DFT results

GGA-PBEsol run on Ru2CoPt4Ge2Si2 [P3m1] (remark: doubtful: the cell and its end members may not have kept one structure) finished: energy of mixing from Ru2Co5Ge2Si2 and Ru2Pt5Ge2Si2 in the P3m1 structure = 35.95 meV/atom